Computed values

When tetragonal LaIr2B2C (space group I4/mmm, tetragonal) (r2SCAN-relaxed structure) is calculated with LAK, the ρλ along the a axis at constant λ is 11.2 ×10⁻¹⁶ Ω m², the resistivity–mean free path product for transport along c, constant-λ approximation is 18.5 ×10⁻¹⁶ Ω m² and the resistivity-mean free path product ρλ in the constant-λ approximation (from the orientationally averaged conductivity) is 12.9 ×10⁻¹⁶ Ω m².

When orthorhombic HfPdSi (space group Pnma, orthorhombic) (r²SCAN geometry, b < a < c setting) is calculated with r2SCAN (remark: its Fermi surface is small, so slight doping could change this greatly), the ρλ along the a axis at constant λ is 179 ×10⁻¹⁶ Ω m², the b-axis ρ₀λ figure of merit in the constant-mean-free-path approximation is 123 ×10⁻¹⁶ Ω m², the resistivity–mean free path product for transport along c, constant-λ approximation is 227 ×10⁻¹⁶ Ω m² and the resistivity-mean free path product ρλ in the constant-λ approximation (from the orientationally averaged conductivity) is 165 ×10⁻¹⁶ Ω m².

When rhombohedral NaCu4Sb2 (space group R-3m, rhombohedral) (r2SCAN-relaxed structure) is calculated with r2SCAN, the ρλ along the a axis at constant λ is 14.1 ×10⁻¹⁶ Ω m², the resistivity–mean free path product for transport along c, constant-λ approximation is 766 ×10⁻¹⁶ Ω m² and the resistivity-mean free path product ρλ in the constant-λ approximation (from the orientationally averaged conductivity) is 20.9 ×10⁻¹⁶ Ω m².

When cubic antiperovskite La3AlN (r2SCAN-relaxed structure) is calculated with r2SCAN (remark: without dispersion, so weakly bound layers or chains may lie too far apart), the ρ₀λ product (constant mean free path approximation) is 22.6 ×10⁻¹⁶ Ω m².

When tetragonal Ta2Se8I (space group I422, tetragonal) (r2SCAN-relaxed structure) is calculated with PBEsol (remark: without dispersion, so weakly bound layers or chains may lie too far apart), the ρλ along the a axis at constant λ is 2610 ×10⁻¹⁶ Ω m², the resistivity–mean free path product for transport along c, constant-λ approximation is 44.5 ×10⁻¹⁶ Ω m² and the resistivity-mean free path product ρλ in the constant-λ approximation (from the orientationally averaged conductivity) is 129 ×10⁻¹⁶ Ω m².

We ran HSE06 on antiperovskite Ni3CdN (r2SCAN-relaxed structure) and found that its ρ₀λ product (constant mean free path approximation) is 12.6 ×10⁻¹⁶ Ω m².

We ran r2SCAN on L21 Ni2HfGa (r2SCAN-relaxed structure) and found that its ρ₀λ product (constant mean free path approximation) is 10.2 ×10⁻¹⁶ Ω m².

When NbS (space group P-6m2) is calculated with r2SCAN + SOC (remark: not checked against measurements), the ρλ along the a axis at constant λ is 9.75 ×10⁻¹⁶ Ω m², the resistivity–mean free path product for transport along c, constant-λ approximation is 6.32 ×10⁻¹⁶ Ω m² and the (ρ₀λ)_avg, average over transport directions, constant mean free path is 8.26 ×10⁻¹⁶ Ω m².

We ran r2SCAN + SOC on W (space group Im-3m) (r2SCAN structure) and found that its ρ₀λ product (constant mean free path approximation) is 10.2 ×10⁻¹⁶ Ω m².

When antiperovskite Sc3TlC (r2SCAN-relaxed structure) is calculated with r2SCAN + SOC (remark: its Fermi surface is small, so slight doping could change this greatly), the ρ₀λ product (constant mean free path approximation) is 432 ×10⁻¹⁶ Ω m².

When rhombohedral Sr5Al9 (space group R-3m, rhombohedral) (r2SCAN-relaxed structure) is calculated with HSE06, the ρλ along the a axis at constant λ is 19.6 ×10⁻¹⁶ Ω m², the resistivity–mean free path product for transport along c, constant-λ approximation is 99.8 ×10⁻¹⁶ Ω m² and the resistivity-mean free path product ρλ in the constant-λ approximation (from the orientationally averaged conductivity) is 26.7 ×10⁻¹⁶ Ω m².

When hexagonal YMgZn (space group P-62m, hexagonal) (r2SCAN-relaxed structure) is calculated with r2SCAN, the ρλ along the a axis at constant λ is 27.3 ×10⁻¹⁶ Ω m², the resistivity–mean free path product for transport along c, constant-λ approximation is 9.30 ×10⁻¹⁶ Ω m² and the resistivity-mean free path product ρλ in the constant-λ approximation (from the orientationally averaged conductivity) is 16.6 ×10⁻¹⁶ Ω m².

We ran LAK on tetragonal LuNi2Ge2 (space group I4/mmm, tetragonal) (r2SCAN-relaxed structure) and found that its ρλ along the a axis at constant λ is 12.2 ×10⁻¹⁶ Ω m², its resistivity–mean free path product for transport along c, constant-λ approximation is 8.59 ×10⁻¹⁶ Ω m² and its resistivity-mean free path product ρλ in the constant-λ approximation (from the orientationally averaged conductivity) is 10.7 ×10⁻¹⁶ Ω m².

We ran r2SCAN + SOC on hexagonal Pt2Sn3 (space group P6_3/mmc, hexagonal) (r2SCAN-relaxed structure) and found that its ρλ along the a axis at constant λ is 12.3 ×10⁻¹⁶ Ω m², its resistivity–mean free path product for transport along c, constant-λ approximation is 40.2 ×10⁻¹⁶ Ω m² and its resistivity-mean free path product ρλ in the constant-λ approximation (from the orientationally averaged conductivity) is 16.0 ×10⁻¹⁶ Ω m².

We ran LAK on cubic Ca3Ni4Ga4 (space group I-43m, cubic) (r2SCAN-relaxed structure) and found that its ρ₀λ product (constant mean free path approximation) is 22.4 ×10⁻¹⁶ Ω m².

We ran PBEsol on epsilon-Au3In (with lattice parameters ordered a < b) (remark: not checked against measurements) and found that its ρλ along the a axis at constant λ is 8.25 ×10⁻¹⁶ Ω m², its b-axis ρ₀λ figure of merit in the constant-mean-free-path approximation is 9.31 ×10⁻¹⁶ Ω m², its resistivity–mean free path product for transport along c, constant-λ approximation is 10.9 ×10⁻¹⁶ Ω m² and its (ρ₀λ)_avg, average over transport directions, constant mean free path is 9.36 ×10⁻¹⁶ Ω m².

We ran r2SCAN + SOC on B2 AuZn (space group Pm-3m) (r2SCAN structure) (remark: the lattice has imaginary phonons at 295 K in one or more functionals) and found that its ρ₀λ product (constant mean free path approximation) is 8.39 ×10⁻¹⁶ Ω m².

We ran r2SCAN + SOC on monoclinic Rh2Ga9 (space group Pc, monoclinic) (r²SCAN geometry, b < a < c setting) and found that its resistivity-mean free path product ρλ in the constant-λ approximation (from the orientationally averaged conductivity) is 30.7 ×10⁻¹⁶ Ω m².

We ran PBEsol on orthorhombic LiBaGe2 (space group Pnma, orthorhombic) (r²SCAN geometry, b < a < c setting) and found that its ρλ along the a axis at constant λ is 23.8 ×10⁻¹⁶ Ω m², its b-axis ρ₀λ figure of merit in the constant-mean-free-path approximation is 28.6 ×10⁻¹⁶ Ω m², its resistivity–mean free path product for transport along c, constant-λ approximation is 223 ×10⁻¹⁶ Ω m² and its resistivity-mean free path product ρλ in the constant-λ approximation (from the orientationally averaged conductivity) is 36.8 ×10⁻¹⁶ Ω m².

When tetragonal CaCu4P2 (space group P4_2/mnm, tetragonal) (r2SCAN-relaxed structure) is calculated with HSE06, the ρλ along the a axis at constant λ is 50.8 ×10⁻¹⁶ Ω m², the resistivity–mean free path product for transport along c, constant-λ approximation is 23.8 ×10⁻¹⁶ Ω m² and the resistivity-mean free path product ρλ in the constant-λ approximation (from the orientationally averaged conductivity) is 36.8 ×10⁻¹⁶ Ω m².

When tetragonal Ti2Cd (space group I4/mmm, tetragonal) (r2SCAN-relaxed structure) is calculated with r2SCAN + SOC, the ρλ along the a axis at constant λ is 16.6 ×10⁻¹⁶ Ω m², the resistivity–mean free path product for transport along c, constant-λ approximation is 30.5 ×10⁻¹⁶ Ω m² and the resistivity-mean free path product ρλ in the constant-λ approximation (from the orientationally averaged conductivity) is 19.6 ×10⁻¹⁶ Ω m².

We ran HSE06 on monoclinic BiRe2O6 (space group C2/c, monoclinic) (r2SCAN-optimized geometry with lattice parameters b < c < a) and found that its resistivity-mean free path product ρλ in the constant-λ approximation (from the orientationally averaged conductivity) is 30.9 ×10⁻¹⁶ Ω m².

We ran r2SCAN + SOC on hexagonal ZrCo3B2 (space group P6/mmm, hexagonal) (r2SCAN-relaxed structure) (remark: the lattice has imaginary phonons at 295 K in one or more functionals) and found that its ρλ along the a axis at constant λ is 23.0 ×10⁻¹⁶ Ω m², its resistivity–mean free path product for transport along c, constant-λ approximation is 5.03 ×10⁻¹⁶ Ω m² and its resistivity-mean free path product ρλ in the constant-λ approximation (from the orientationally averaged conductivity) is 10.5 ×10⁻¹⁶ Ω m².

We ran PBEsol on orthorhombic BaAl2Si2 (space group Pnma, orthorhombic) (r²SCAN geometry, b < a < c setting) and found that its ρλ along the a axis at constant λ is 119 ×10⁻¹⁶ Ω m², its b-axis ρ₀λ figure of merit in the constant-mean-free-path approximation is 63.9 ×10⁻¹⁶ Ω m², its resistivity–mean free path product for transport along c, constant-λ approximation is 206 ×10⁻¹⁶ Ω m² and its resistivity-mean free path product ρλ in the constant-λ approximation (from the orientationally averaged conductivity) is 104 ×10⁻¹⁶ Ω m².